Simulation summary

Cr substituting for Al at the 180° domain wall on (11-20) in wurtzite AlN, the armchair inversion boundary, charge 0, one defect per 107 Å² of wall, wall moving held flat
functional: PBEsol on r²SCAN+rVV10 geometries
remark: not checked against measurements
activation energy of the single wall step that crosses the defect, taken in the easier direction: 1.716 eV
domain-wall step barrier through the defect, harder direction: 1.716 eV
maximum cumulative energy rise as the domain wall passes the defect, easier direction: 2.113 eV
overall energy barrier for the domain wall to pass the defect, harder direction: 2.126 eV
barrier to domain-wall motion in the defect-free reference, same wall area: 1.873 eV

Y substituting for Al at the 180° domain wall on (10-10) in wurtzite AlN, the zigzag inversion boundary IDB*, charge 0, one defect per 93 Å² of wall, wall moving held flat
functional: r²SCAN+rVV10
remark: not checked against measurements
activation energy of the single wall step that crosses the defect, taken in the easier direction: 3.250 eV
domain-wall step barrier through the defect, harder direction: 3.400 eV
maximum cumulative energy rise as the domain wall passes the defect, easier direction: 3.339 eV
overall energy barrier for the domain wall to pass the defect, harder direction: 3.400 eV
barrier to domain-wall motion in the defect-free reference, same wall area: 3.109 eV

Ag in place of Li at the 180° domain wall on (11-20) in R3c LiNbO3, the Y wall, charge 0, defect at (0.25, 0.25, 0.25) of the non-polar parent's rhombohedral cell, one defect per 82 Å² of wall
functional: r²SCAN on r²SCAN+rVV10 geometries
remark: not checked against measurements
activation energy of the single wall step that crosses the defect, taken in the easier direction: 0.065 eV
domain-wall step barrier through the defect, harder direction: 0.161 eV
maximum cumulative energy rise as the domain wall passes the defect, easier direction: 0.314 eV
overall energy barrier for the domain wall to pass the defect, harder direction: 0.315 eV
barrier to domain-wall motion in the defect-free reference, same wall area: 0.214 eV

B substituting for Al at the 180° domain wall on (10-10) in wurtzite AlN, the zigzag inversion boundary IDB*, at +4% biaxial strain across the polar axis, charge 0, one defect per 94 Å² of wall, wall moving held flat
functional: r²SCAN+rVV10
remark: not checked against measurements; the path didn't fully converge
activation energy of the single wall step that crosses the defect, taken in the easier direction: 1.924 eV
domain-wall step barrier through the defect, harder direction: 1.952 eV
maximum cumulative energy rise as the domain wall passes the defect, easier direction: 2.064 eV
overall energy barrier for the domain wall to pass the defect, harder direction: 2.065 eV

180° domain wall on (010) in ferroelectric orthorhombic Pca2_1 ZrO2 with Ti substituted for Zr at the wall, with the tetragonal pattern kept and the polar layers in register, charge 0, defect at (0, 0, 0) of the non-polar parent's cell, one defect per 54 Å² of wall, wall moving with oxygen staying in its cation tetrahedron
functional: HSE06 on r²SCAN+rVV10 geometries
remark: not checked against measurements; no true barrier, as the top lies below an end in this method
activation energy of the single wall step that crosses the defect, taken in the easier direction: -0.019 eV
domain-wall step barrier through the defect, harder direction: 0.064 eV

Mg substituting for Ga at the 180° domain wall on (21-30) in wurtzite GaN, an IDB* with a kink every 2½ cells, whose step moves those kinks, charge -1, one defect per 87 Å² of wall
functional: r²SCAN+rVV10
remark: not checked against measurements; uncorrected for its images' field, which can attract the wall
activation energy of the single wall step that crosses the defect, taken in the easier direction: 1.053 eV
domain-wall step barrier through the defect, harder direction: 1.057 eV
maximum cumulative energy rise as the domain wall passes the defect, easier direction: 1.230 eV
overall energy barrier for the domain wall to pass the defect, harder direction: 1.290 eV

Si substituting for Al at the 180° domain wall on (21-30) in wurtzite AlN, an IDB* with a kink every 2½ cells, whose step moves those kinks, charge +1, one defect per 123 Å² of wall
functional: HSE06 on r²SCAN+rVV10 geometries
remark: not checked against measurements; uncorrected for its images' field, which can attract the wall
activation energy of the single wall step that crosses the defect, taken in the easier direction: 1.685 eV
domain-wall step barrier through the defect, harder direction: 1.686 eV
maximum cumulative energy rise as the domain wall passes the defect, easier direction: 1.686 eV
overall energy barrier for the domain wall to pass the defect, harder direction: 1.750 eV

180° domain wall on (010) in ferroelectric orthorhombic Pca2_1 HfO2 with N substituted for O at the wall, with the tetragonal pattern kept and the polar layers in register, charge -1, defect at (0.25, 0.25, 0.25) of the non-polar parent's cell, 4-fold O site, one defect per 53 Å² of wall, wall moving with oxygen staying in its cation tetrahedron
functional: PBEsol on r²SCAN+rVV10 geometries
remark: not checked against measurements; uncorrected for its images' field, which can attract the wall
activation energy of the single wall step that crosses the defect, taken in the easier direction: 0.208 eV
domain-wall step barrier through the defect, harder direction: 0.427 eV
maximum cumulative energy rise as the domain wall passes the defect, easier direction: 0.438 eV
overall energy barrier for the domain wall to pass the defect, harder direction: 0.443 eV

Zr in place of Hf at the 180° domain wall on (010) in polar orthorhombic (Pca21) HfO2, with the tetragonal pattern reversed and the polar layers in register, which is locally Pbca, charge 0, defect at (0, 0, 0) of the non-polar parent's cell, one defect per 53 Å² of wall, wall moving with oxygen staying in its cation tetrahedron
functional: r²SCAN on r²SCAN+rVV10 geometries
remark: not checked against measurements
activation energy of the single wall step that crosses the defect, taken in the easier direction: 2.040 eV
domain-wall step barrier through the defect, harder direction: 2.046 eV
maximum cumulative energy rise as the domain wall passes the defect, easier direction: 2.065 eV
overall energy barrier for the domain wall to pass the defect, harder direction: 2.065 eV
barrier to domain-wall motion in the defect-free reference, same wall area: 2.063 eV

Sr_Hf + V_O complex at the (010)-plane 180° domain wall in Pca2₁ orthorhombic HfO2, with the tetragonal pattern reversed and the polar layers in register, which is locally Pbca, charge 0, defect at (0, 0, 0) and (0.25, -0.25, -0.25) of the non-polar parent's cell, 3-fold O site, one defect per 53 Å² of wall, wall moving with oxygen crossing the cation plane
functional: PBEsol on r²SCAN+rVV10 geometries
remark: not checked against measurements; the defect partly reverses its neighbours; the defect changes its form as the wall passes; a layer can be half reversed, so the wall's places are only nominal; the defect's form is only metastable; a lower path may be missing; a lower form on the path isn't counted; a well on the path isn't counted
activation energy of the single wall step that crosses the defect, taken in the easier direction: 0.876 eV
domain-wall step barrier through the defect, harder direction: 1.311 eV

Zr substituting for Nb at a (11-20)-oriented 180° domain wall in R3c LiNbO3, the Y wall, charge -1, defect at (0, 0, 0) of the non-polar parent's rhombohedral cell, one defect per 82 Å² of wall
functional: HSE06 on r²SCAN+rVV10 geometries
remark: not checked against measurements; uncorrected for its images' field, which can attract the wall
activation energy of the single wall step that crosses the defect, taken in the easier direction: 0.099 eV
domain-wall step barrier through the defect, harder direction: 0.099 eV
maximum cumulative energy rise as the domain wall passes the defect, easier direction: 0.299 eV
overall energy barrier for the domain wall to pass the defect, harder direction: 0.301 eV

Sc_Al–O_N complex at the 180° domain wall lying in the (10-10) plane of wurtzite AlN, the zigzag inversion boundary IDB*, charge +1, defect at (0.333, 0.667, 0) and (0.333, 0.667, 0.5) of the non-polar parent's cell, one defect per 93 Å² of wall, wall moving held flat
functional: r²SCAN+rVV10
remark: not checked against measurements; uncorrected for its images' field, which can attract the wall
activation energy of the single wall step that crosses the defect, taken in the easier direction: 3.017 eV
domain-wall step barrier through the defect, harder direction: 3.545 eV
maximum cumulative energy rise as the domain wall passes the defect, easier direction: 3.379 eV
overall energy barrier for the domain wall to pass the defect, harder direction: 3.559 eV

Mn in place of Al at the 180° domain wall on (10-10) in wurtzite AlN, the zigzag inversion boundary IDB*, charge -1, one defect per 93 Å² of wall, wall moving held flat
functional: r²SCAN on r²SCAN+rVV10 geometries
remark: not checked against measurements; uncorrected for its images' field, which can attract the wall
activation energy of the single wall step that crosses the defect, taken in the easier direction: 3.058 eV
domain-wall step barrier through the defect, harder direction: 3.287 eV
maximum cumulative energy rise as the domain wall passes the defect, easier direction: 3.279 eV
overall energy barrier for the domain wall to pass the defect, harder direction: 3.290 eV

La_Zr + V_O complex at the (010)-plane 180° domain wall in Pca2₁ orthorhombic ZrO2, with the tetragonal pattern reversed and the polar layers in register, which is locally Pbca, charge +1, defect at (0, 0, 0) and (0.25, -0.25, 0.25) of the non-polar parent's cell, 3-fold O site, one defect per 54 Å² of wall, wall moving with oxygen crossing the cation plane
functional: HSE06 on r²SCAN+rVV10 geometries
remark: not checked against measurements; the defect's form is only metastable; uncorrected for its images' field, which can attract the wall
activation energy of the single wall step that crosses the defect, taken in the easier direction: 0.698 eV
domain-wall step barrier through the defect, harder direction: 0.851 eV
maximum cumulative energy rise as the domain wall passes the defect, easier direction: 0.928 eV
overall energy barrier for the domain wall to pass the defect, harder direction: 0.995 eV

N dopant on the O sublattice at the (100)-plane 180° domain wall in tetragonal PbTiO3, with a and b clamped to SrTiO3, charge -1, defect at (0.5, 0, 0.5) of the non-polar parent's cell, one defect per 65 Å² of wall, wall moving held flat
functional: r²SCAN on r²SCAN+rVV10 geometries
remark: not checked against measurements; uncorrected for its images' field, which can attract the wall
activation energy of the single wall step that crosses the defect, taken in the easier direction: 0.328 eV
domain-wall step barrier through the defect, harder direction: 0.328 eV
maximum cumulative energy rise as the domain wall passes the defect, easier direction: 0.374 eV
overall energy barrier for the domain wall to pass the defect, harder direction: 0.374 eV

Mg dopant on the Ti sublattice at the (100)-plane 180° domain wall in tetragonal PbTiO3, with a and b clamped to SrTiO3, charge -2, defect at (0.5, 0.5, 0.5) of the non-polar parent's cell, one defect per 65 Å² of wall, wall moving held flat
functional: r²SCAN+rVV10
remark: not checked against measurements; uncorrected for its images' field, which can attract the wall
activation energy of the single wall step that crosses the defect, taken in the easier direction: 0.174 eV
domain-wall step barrier through the defect, harder direction: 0.174 eV
maximum cumulative energy rise as the domain wall passes the defect, easier direction: 0.503 eV
overall energy barrier for the domain wall to pass the defect, harder direction: 0.504 eV